* beta-silicon nitride, defect pair of a substitutional Ti impurity at the Si site and an interstitial H atom, charge 0, spin 1/2, about Cs symmetry, nucleus: Ti with 5 N at 1.91 to 2.54 Å and 1 H at 2.32 Å, part of the defect and with the most spin: HSE06 (remark: transition-metal guests' couplings missed their lab check; much of the isotropic part may be the PAW potential's error; the orbital term is left out, and may be large) principal value of A(⁴⁷Ti) with the smallest magnitude 14.7 MHz, principal titanium-47 hyperfine parameter of intermediate magnitude 39.2 MHz, principal value of A(⁴⁷Ti) with the largest magnitude 67.3 MHz, core-polarization contribution to the ⁴⁷Ti isotropic hyperfine coupling 54.0 MHz
* tetragonal strontium titanate, substitutional Al impurity at the Ti site, charge 0, spin 1/2, about C1 symmetry, nucleus: Ti with 6 O at 1.82 to 2.16 Å, 2.16 Å from the atom with the most spin: HSE06 (remark: this charge is never the stable one; some of the distortion may be the host's own) principal value of A(⁴⁷Ti) with the smallest magnitude 2.09 MHz, principal titanium-47 hyperfine parameter of intermediate magnitude 2.51 MHz, principal value of A(⁴⁷Ti) with the largest magnitude 2.69 MHz, core-polarization contribution to the ⁴⁷Ti isotropic hyperfine coupling -0.87 MHz
* rutile titanium dioxide (P4<sub>2</sub>/mnm), substitutional F impurity at the O site, charge 0, spin 1/2, about Cs symmetry, nucleus: Ti with 6 O at 1.91 to 2.03 Å, 3.54 Å from the atom with the most spin: HSE06 (remark: hardly checked against measurements for such a metal; much of the isotropic part may be the PAW potential's error; the orbital term is left out, and may be large) principal value of A(⁴⁷Ti) with the smallest magnitude -2.83 MHz, principal titanium-47 hyperfine parameter of intermediate magnitude -2.85 MHz, principal value of A(⁴⁷Ti) with the largest magnitude -4.14 MHz, core-polarization contribution to the ⁴⁷Ti isotropic hyperfine coupling 1.08 MHz
* beta-Ga2O3 (C2/m), Ti on Ga's site next to a vacancy of Ga, charge 0, spin 1, on the Ga site with 4 O at a mean 1.84 Å and the Ga site with 4 O at a mean 1.84 Å, about C2h symmetry, nucleus: Ti with 6 O at 1.96 to 1.97 Å, part of the defect, 3.71 Å from the atom with the most spin: HSE06 (remark: transition-metal guests' couplings missed their lab check) principal value of A(⁴⁷Ti) with the smallest magnitude -0.12 MHz, principal titanium-47 hyperfine parameter of intermediate magnitude 0.16 MHz, principal value of A(⁴⁷Ti) with the largest magnitude 0.16 MHz, core-polarization contribution to the ⁴⁷Ti isotropic hyperfine coupling -0.02 MHz
* monoclinic ZrO2 (P21/c), Ti on Zr's site, charge +2, spin 1, about C1 symmetry, nucleus: Ti with 7 O at 1.89 to 2.17 Å, part of the defect, 2.11 Å from the atom with the most spin: HSE06 (remark: transition-metal guests' couplings missed their lab check; a lower, rearranged state exists; much of the isotropic part may be the PAW potential's error; the orbital term is left out, and may be large) principal value of A(⁴⁷Ti) with the smallest magnitude 3.07 MHz, principal titanium-47 hyperfine parameter of intermediate magnitude 3.31 MHz, principal value of A(⁴⁷Ti) with the largest magnitude 3.41 MHz, core-polarization contribution to the ⁴⁷Ti isotropic hyperfine coupling -1.57 MHz
* 4H-silicon carbide (P6<sub>3</sub>mc), substitutional Ti impurity at the Si site, 4H polytype, charge -1, spin 1/2, on the quasi-cubic site of Si, about C1 symmetry, nucleus: Ti with 4 C at 2.02 to 2.12 Å, part of the defect and with the most spin: HSE06 (remark: transition-metal guests' couplings missed their lab check; not fully relaxed; sensitive to the k-mesh; much of the isotropic part may be the PAW potential's error; the orbital term is left out, and may be large) principal value of A(⁴⁷Ti) with the smallest magnitude 10.4 MHz, principal titanium-47 hyperfine parameter of intermediate magnitude 20.8 MHz, principal value of A(⁴⁷Ti) with the largest magnitude 55.6 MHz, core-polarization contribution to the ⁴⁷Ti isotropic hyperfine coupling 48.6 MHz